Computed values

CaMgO₂ (space group #152)
functional: DFT-PBEsol
energy of formation: -2.71 eV per atom

AuCuHgGeS₄ (space group #82)
functional: DFT-HSE06
energy of formation: -0.27 eV per atom

Ac₄SeS₃Br₄ (space group #121)
functional: DFT-PBEsol
energy of formation: -2.21 eV per atom

BaN₆ (space group #11)
functional: r2SCAN+SOC
energy of formation: -0.24 eV per atom
measured: formation enthalpy = -22.3 kJ/mol (monoclinic, 298 K)

TlGa3Al2P6 (space group P3m1)
functional: SevenNet-0 (machine-learned potential)
energy of formation: -0.37 eV per atom

SrCa₃Cl₈ (space group #221)
functional: DFT-PBEsol
energy of formation: -2.45 eV per atom

MgLi₂SnS₄ (space group #121)
functional: DFT-r2SCAN
energy of formation: -1.23 eV per atom

La6Sn3O2 (space group I4/mmm)
functional: DFT-HSE06
energy of formation: -1.64 eV per atom

Rb₃WO₃F₃ (space group #146)
functional: r2SCAN+D3(BJ)
energy of formation: -2.77 eV per atom

Ga₆P₃SbAs₂ (space group #8)
functional: r2SCAN+rVV10
energy of formation: -0.39 eV per atom

Sc₂TaAsO₈ (space group #65)
functional: DFT-PBEsol
energy of formation: -2.69 eV per atom

Tl2SbBi (space group I-42d)
functional: DFT-r2SCAN
energy of formation: 0.13 eV per atom